* C5H8NO4Tl (space group P21): r2SCAN+rVV10 shear modulus 9.1 GPa, modulus of elasticity 23.9 GPa, ν 0.31, crystallographic density Dx 3.21 g/cm3, B 20.1 GPa, elastic anisotropy index Aᵁ 1.7
* Y₂CoMnO₆ (space group P2₁/c, No. 14): r2SCAN+U shear modulus 85.6 GPa, modulus of elasticity 223 GPa, ν 0.30, crystallographic density Dx 5.86 g/cm3, B 190 GPa, elastic anisotropy index Aᵁ 0.15
* Sc₂Fe₃Ge (space group P6₃/mmc, No. 194): r²SCAN shear modulus 83.9 GPa, modulus of elasticity 204 GPa, ν 0.22, crystallographic density Dx 6.11 g/cm3, B 121 GPa, elastic anisotropy index Aᵁ 0.09
* Ta₂Co₂Al (space group P4/mbm, No. 127): r²SCAN shear modulus 99.2 GPa, modulus of elasticity 255 GPa, ν 0.29, crystallographic density Dx 11.7 g/cm3, B 199 GPa, elastic anisotropy index Aᵁ 0.22
* Ca₂CoAlO₅ (space group P1, No. 1): r2SCAN+U shear modulus 68.8 GPa, modulus of elasticity 177 GPa, ν 0.29, crystallographic density Dx 3.86 g/cm3, B 138 GPa, elastic anisotropy index Aᵁ 0.12
* CuRh₂O₄ (space group I4₁/amd, No. 141): r²SCAN shear modulus 46.5 GPa, modulus of elasticity 128 GPa, ν 0.38, crystallographic density Dx 7.27 g/cm3, B 163 GPa, elastic anisotropy index Aᵁ 0.70
* Ba₂CaSnSe₄ (space group P2/m, No. 10): r2SCAN+rVV10 shear modulus 25.6 GPa, modulus of elasticity 64.9 GPa, ν 0.27, crystallographic density Dx 4.99 g/cm3, B 46.6 GPa, elastic anisotropy index Aᵁ 1.3
* La₂AsN (space group P2/c, No. 13): r2SCAN+rVV10 shear modulus 29.9 GPa, modulus of elasticity 75.7 GPa, ν 0.26, crystallographic density Dx 5.99 g/cm3, B 52.5 GPa, elastic anisotropy index Aᵁ 2.1
* LaAl(PO₄)₂ (space group P3̄, No. 147): r²SCAN shear modulus 66.8 GPa, modulus of elasticity 155 GPa, ν 0.16, crystallographic density Dx 4.25 g/cm3, B 70.9 GPa, elastic anisotropy index Aᵁ 0.60
* TaSiAs (space group P4/nmm, No. 129): r²SCAN shear modulus 109 GPa, modulus of elasticity 269 GPa, ν 0.23, crystallographic density Dx 9.77 g/cm3, B 169 GPa, elastic anisotropy index Aᵁ 0.16
* ZrPd6Ag (space group P4/mmm): r²SCAN shear modulus 53.1 GPa, modulus of elasticity 144 GPa, ν 0.36, crystallographic density Dx 11 g/cm3, B 166 GPa, elastic anisotropy index Aᵁ 1.8
* Ba₃Sr₂Mg₃ (space group Immm, No. 71): r²SCAN shear modulus 10.0 GPa, modulus of elasticity 24.4 GPa, ν 0.22, crystallographic density Dx 2.98 g/cm3, B 14.6 GPa, elastic anisotropy index Aᵁ 0.79